Computed values

crystal & system & method & remark & result \\
\hline
AlF₂ adsorbed on the ZrAl₃(110) surface, D0₂₃ structure, Al-terminated & - & rev-vdW-DF2 & - & net charge of the adsorbed species by Bader analysis -0.67 e; adsorption-induced work function change at a coverage of one adsorbate per 1.47 nm² 0.41 eV; largest harmonic frequency of the adsorbed species 786 cm^-1 \\
further O atom added to Ir(211) with an existing O coverage of 9.1 atoms nm⁻² & periodic surface cell of 1.09 square nanometres & rev-vdW-DF2 & the layer rearranges into a higher form than its reference, and a lower one may exist; the layer has a lower arrangement that the search missed; the search may have missed a lower arrangement of the layer & net charge of the adsorbed species by Bader analysis -0.67 e; Δφ on adsorption 0.03 eV; largest harmonic frequency of the adsorbed species 613 cm^-1 \\
SiF₄ adsorbed on Si-terminated IrSi(011) (axes b < a < c) carrying 10.2 preadsorbed F per nm² & periodic surface cell of 1.57 square nanometres & rev-vdW-DF2 & the surface itself rearranges; the layer rearranges into a lower form than its reference; the layer has a lower arrangement that the search missed; the search may have missed a lower arrangement of the layer; may include a further rebuilding of the surface & net charge of the adsorbed species by Bader analysis 0.00 e; Δφ on adsorption 0.00 eV; largest harmonic frequency of the adsorbed species 987 cm^-1 \\
dicobalt hexacarbonyl tert-butylacetylene adsorbed on fluorinated bixbyite Y2O3(111), with 3.1 bridging F per nm² & coverage 0.52 per nm², intact & r²SCAN+rVV10 & a bond of the surface opens & net charge of the adsorbed species by Bader partitioning -0.43 e; vacuum energy level shift on adsorption 0.75 eV \\
SiCl₄ on Si-terminated MnP-type RhSi(011) (cell axes b < a < c) pre-covered with 12.6 Si/nm² & periodic surface cell of 1.58 square nanometres & rev-vdW-DF2 & the search may have missed a lower arrangement of the layer & net charge of the adsorbed species by Bader analysis -0.05 e; Δφ on adsorption -0.07 eV; largest harmonic frequency of the adsorbed species 593 cm^-1 \\
Ni(cyclo[C(CHCH3)CHCHCHCH])(EtCp) adsorbed on Al-terminated Ni2Al3(10-11) & - & rev-vdW-DF2 & some starts fell apart, so it may be short-lived & net charge of the adsorbed species by Bader analysis -3.57 e; adsorption-induced work function change at a coverage of one adsorbate per 1.93 nm² -0.25 eV; largest harmonic frequency of the adsorbed species 3114 cm^-1 \\
H_ad on the Al-terminated RuAl(100) slab already bearing 3.7 N(CH₃)₂ adsorbates per nm² & periodic surface cell of 1.07 square nanometres & rev-vdW-DF2 & the layer has a lower arrangement that the search missed & net charge of the adsorbed species by Bader analysis -0.34 e; Δφ on adsorption -0.03 eV; largest harmonic frequency of the adsorbed species 1724 cm^-1 \\
oxygen atom adsorbed on Al/Rh-terminated RhAl (110) at an Al(CH₃) precoverage of 5.9 per nm² & periodic surface cell of 1.01 square nanometres & rev-vdW-DF2 & an adsorbed state may be short-lived & net charge of the adsorbed species by Bader analysis -1.28 e; Δφ on adsorption 0.01 eV; largest harmonic frequency of the adsorbed species 571 cm^-1 \\
CH₂ adsorbate on Ru(0001) with a preadsorbed Me-amd density of 3.1 nm⁻² & 1.59 nm² cell, Me-amd: N,N'-dimethylacetamidinate & rev-vdW-DF2 & - & net charge of the adsorbed species by Bader analysis -0.50 e; Δφ on adsorption -0.01 eV; largest harmonic frequency of the adsorbed species 2911 cm^-1 \\
Rh(hfac)(CO) adsorbed on Rh(100) & hfac: hexafluoroacetylacetonate & rev-vdW-DF2 & - & net charge of the adsorbed species by Bader analysis -1.08 e; adsorption-induced work function change at a coverage of one adsorbate per 1.82 nm² 0.28 eV; largest harmonic frequency of the adsorbed species 3079 cm^-1 \\
CoCp(CO)2 adsorbed on bare β-Ga2O3(010) & molecularly adsorbed at 0.73 per nm² & r²SCAN+rVV10 & the surface is metastable, as it has a lower form; a bond of the surface opens & net charge of the adsorbed species by Bader partitioning 0.54 e; vacuum energy level shift on adsorption -0.62 eV \\
CH3CH2CH2C adsorbed on Co/Si-terminated CoSi2(110) & - & rev-vdW-DF2 & - & net charge of the adsorbed species by Bader analysis -1.52 e; adsorption-induced work function change at a coverage of one adsorbate per 1.21 nm² -0.40 eV; largest harmonic frequency of the adsorbed species 3014 cm^-1 \\
N(CH3)2 adsorbed on Al/Cu-terminated θ-CuAl2(101) & - & rev-vdW-DF2 & - & net charge of the adsorbed species by Bader analysis -0.71 e; adsorption-induced work function change at a coverage of one adsorbate per 1.41 nm² -0.34 eV; largest harmonic frequency of the adsorbed species 2978 cm^-1 \\
SiH₂Cl₂* on Co/Si-terminated CoSi(100) precovered with 3.4 CO/nm² & periodic surface cell of 1.17 square nanometres & rev-vdW-DF2 & - & net charge of the adsorbed species by Bader analysis -0.18 e; Δφ on adsorption 0.10 eV; largest harmonic frequency of the adsorbed species 2143 cm^-1 \\
Si₂H₆(ads) on Mo₃Si(110) with Si termination and a precoverage of 8.9 Si/nm² & periodic surface cell of 1.35 square nanometres & rev-vdW-DF2 & - & net charge of the adsorbed species by Bader analysis -0.04 e; Δφ on adsorption -0.04 eV; largest harmonic frequency of the adsorbed species 2156 cm^-1 \\
GeH₄ on the Ge(100)-(2×1):H surface, one H on every dimer atom & molecularly adsorbed at 0.78 per nm² & r²SCAN+rVV10 & - & net charge of the adsorbed species by Bader partitioning -0.01 e; vacuum energy level shift on adsorption -0.02 eV \\